PET-MAD-S 1.6 (machine-learned potential) gives MgRhPtAu (space group Pmmm) a lowest optical phonon at the zone centre (negative if imaginary) of 97.66 cm⁻¹.

DFT-r2SCAN predicts that TiSi2C3 (space group Pmm2) has a lowest optical phonon at the zone centre (negative if imaginary) of 140.2 cm⁻¹, a mean lattice thermal conductivity at 300 K of 97.10 W/(m K) and a mean lattice thermal conductivity at 300 K with a single isotope of each element of 106.9 W/(m K).